Calculated properties

formula & case & functional & remark & initial-state contribution to the O 1s binding energy shift from the average over O atoms in the defect-free film [eV] & ΔEB(O 1s, initial state) with respect to the same site in the defect-free cell [eV] \\
\hline
low-density amorphous InGaZnO4 (4.75 g/cm³) & O atom (bonded to 2 In, 1 Ga and 1 Zn; 3.53 Å from the defect) at an O vacancy (charge +2; the missing O was bonded to 3 In and 1 Ga; nearest metals In at 2.4 Å, In at 2.6 Å, Ga at 2.7 Å, In at 3.0 Å and Zn at 3.6 Å) & r2SCAN meta-GGA & not checked against measurements; a learned potential made the glass; the structure isn't a minimum in HSE06; includes a lasting rearrangement of the glass; without the cell's charged background, about 0.2 eV higher per unit of positive charge; with the core hole its sign may differ & 0.34 & 0.17 \\